First-principles data

Formula & Space group & System & Functional & Remark & Result \\
\hline
Sb2Se2Te & R3m, #160 & 2D sheet, 3 layers & optB88-vdW & doubtful: the gap is so narrow that the bands may be crossed or inverted & theoretical E_gap 0.13 eV \\
Cs5Ca2As3 & I4/mmm & - & AM05 & doubtful: the gap is so narrow that the bands may be inverted & me* 0.23 mₑ \\
AlPb & C2/m, #12 & (100) surface, 10.6 Å film & PBEsol & - & density of states N(E) averaged over approximately EF ± 0.2 eV 0.597 states/eV per atom \\
LaPd2As2 & I4/mmm, #139 & La_{i}^0, 25-atom cell & PBEsol & - & density of states N(E) averaged over approximately EF ± 0.4 eV 0.368 states/eV per atom \\